DFT results

HSE06 (partly with r2SCAN force constants) + T-matrix and Boltzmann transport predicts that Cl on O's site in rutile SnO2 (P42/mnm) (charge +1, no free-carrier scattering, 1e20 defects/cm³, averaged over directions) (remark: the same calculation in r2SCAN missed its lab check on dopants that give free carriers; rough, as an atom is too loosely held to be harmonic) has a lattice thermal conductivity at 300 K (with only the defect's mass change) of 46.4 W/(m K).